Computed values

With PBEsol, we obtain for Ni8In2Sb in #12 an average distance from the Ni site to the atoms in its nearest-neighbour shell of 2.544 Å.

Calculations on Ni2Mo2Si3Ge in #99 with r2SCAN (remark: doubtful: a label or description may not fit the structure that was computed) yield an average distance from the Ni site to the atoms in its nearest-neighbour shell of 2.614 Å.